Simulation summary

| crystal | system | functional | remark | stable charge across the gap of amorphous Si3N4 [e] |
|---|---|---|---|---|
| Si dangling bond (backed by three N) with added Cl near the interface of SiO2 on Si3N4 (model 2) | 2.3 Å into the amorphous Si3N4 from interface 1 | HSE06 hybrid DFT | one site in one model; shallow levels aren't counted; a lower structure may be missing | 0.00 |